Computed values

[LDA] wurtzite Ga0.75Sc0.25N with Gd on 16.7% of the cation sites, stress-free, one quasi-random Ga28Sc12Gd8N48 cell (remark: the same calculation in HSE06 missed its lab check; 4f levels left out): computed band gap (counting any defect levels) = 2.2 eV
[r2SCAN-D4//ωB97X-D3(BJ)] gas-phase reaction MoO2Br2 + cyclo[OSiH2OSiH2] → MoO2(OSiH2OSiH2Br)Br, second reactant: a molecular model of a siloxane ring of two Si; surface modeled: silica (remark: not checked against measurements): activation enthalpy at 298 K (from separated reactants, singlet path) = -0.6 kJ/mol
[PBEsol + a Boltzmann size-effect model] V2GaC (P63/mmc), averaged over orientations, single crystal with fully diffuse surfaces (remark: not checked against measurements; its bulk resistivity comes from a calculation that missed its lab check): square-wire resistivity at 295 K (5 nm wide) = 45.9 μΩ cm, square-wire resistivity at 295 K (10 nm wide) = 32.8 μΩ cm, square-wire resistivity at 295 K (20 nm wide) = 26.3 μΩ cm, square-wire resistivity at 295 K (50 nm wide) = 22.6 μΩ cm
[HSE06 on r2SCAN geometries] amorphous In-Zn-O with In:Zn = 1:5, In atom (neighbours O at 2.09, 2.10, 2.13, 2.15 and 2.32 Å; nearest metal Zn at 2.90 Å; 4.39 Å from the defect) at interstitial H (charge 0; as H on metal; nearest metals Zn at 1.7 Å, Zn at 2.2 Å, Zn at 2.6 Å, In at 2.6 Å and Zn at 2.6 Å) (remark: a learned potential made the glass; this form is never the stable one in HSE06): net s spin on the atom (in its PAW sphere) = 0.002 electrons, net p spin on the atom (in its PAW sphere) = 0.003 electrons, net d spin on the atom (in its PAW sphere) = 0.001 electrons
[GGA-PBEsol] GaZnLa (P6_3/mmc), r2SCAN structure: mean Fermi velocity = 4.47 ×10⁵ m/s
[scalar-relativistic CCSD(T)] neutral Ne atom interacting with a neutral P atom in vacuum, lowest electronic state found, head-on collision, by centre-of-mass energy (remark: not checked against measurements): distance of closest approach (at 1 eV) = 2.164 Å, distance of closest approach (at 3 eV) = 1.795 Å, distance of closest approach (at 10 eV) = 1.290 Å, distance of closest approach (at 30 eV) = 1.015 Å, distance of closest approach (at 100 eV) = 0.774 Å, distance of closest approach (at 300 eV) = 0.572 Å
[DD-RSH-CAM] monoclinic ZrO2 (P21/c), Y on Zr's site (remark: this charge state isn't settled): distance from the Y atom to its nearest neighbour, O (charge +1) = 2.18 Å, displacement of the Y atom from the lattice site (charge +1) = 0.21 Å, distance from the Y atom to its nearest neighbour, O (charge -1) = 2.18 Å, displacement of the Y atom from the lattice site (charge -1) = 0.04 Å
[r2SCAN + T-matrix and Boltzmann transport] bixbyite In2O3 (Ia-3), Co on In's site, S6-symmetric In site, neutral, 1e20 defects/cm³ (remark: this method missed its lab check): mean phonon-defect scattering rate from the force-constant change alone (0.5 THz) = 0.0085 ns⁻¹, mean phonon-defect scattering rate from the force-constant change alone (1 THz) = 0.11 ns⁻¹, mean phonon-defect scattering rate from the force-constant change alone (1.5 THz) = 0.52 ns⁻¹, mean phonon-defect scattering rate from the force-constant change alone (2 THz) = 1.8 ns⁻¹, mean phonon-defect scattering rate from the force-constant change alone (3 THz) = 21 ns⁻¹, mean phonon-defect scattering rate from the force-constant change alone (4 THz) = 32 ns⁻¹
[detailed balance with unit sticking on rev-vdW-DF2] C2H4 on Ru(0001) (remark: this method missed its lab check on binding energies): log10 of the desorption rate constant in s⁻¹ (200 °C) = 1.4, log10 of the desorption rate constant in s⁻¹ (300 °C) = 4.1, log10 of the desorption rate constant in s⁻¹ (400 °C) = 6.0
[r2SCAN ΔSCF] low-density non-crystalline InGaZnO4 (mass density 4.75 g/cm³), In atom (with a share of the trapped electrons; neighbours O at 2.21, 2.31 and 2.37 Å; nearest metal In at 3.52 Å; 2.91 Å from the defect) at interstitial H (charge -1; as a hydroxyl; nearest metals Ga at 2.4 Å, Zn at 2.7 Å, In at 2.7 Å, In at 2.9 Å and Ga at 2.9 Å) (remark: not checked against measurements; a learned potential made the glass; it may ionize in a larger cell; metals trap two of the electrons, and in HSE06 such forms are almost never as stable as charge +1; without the cell's charged background, about 0.2 eV higher per unit of positive charge): core-level In 3d binding-energy shift (relative to its element's mean in the defect-free film) = -1.17 eV
[harmonic transition-state theory on r2SCAN+rVV10//rev-vdW-DF2] the reaction SiH3I* → SiH2I* + H* on Si-terminated TiSi(210) (axes b < c < a) (remark: the same calculation in rev-vdW-DF2 missed its lab check on barriers; it probably has a faster way to split): log10 of the forward rate constant in s⁻¹ (200 °C) = 11.4, log10 of the forward rate constant in s⁻¹ (300 °C) = 11.7, log10 of the forward rate constant in s⁻¹ (400 °C) = 12.0, log10 of the backward rate constant in s⁻¹ (300 °C, per site at unit coverages) = 11.9, log10 of the reaction probability per collision from the gas (300 °C) = 0.0
[harmonic transition-state theory on optB88-vdW//rev-vdW-DF2] the reaction Mo(NH3)Cl4* → Mo(HCl)(NH2)Cl3* on Mo/N-terminated β-Mo2N(001) (remark: the same calculation in rev-vdW-DF2 missed its lab check on barriers): log10 of the forward rate constant in s⁻¹ (200 °C) = -1.3, log10 of the forward rate constant in s⁻¹ (300 °C) = 1.1, log10 of the forward rate constant in s⁻¹ (400 °C) = 2.7, log10 of the backward rate constant in s⁻¹ (300 °C) = 10.2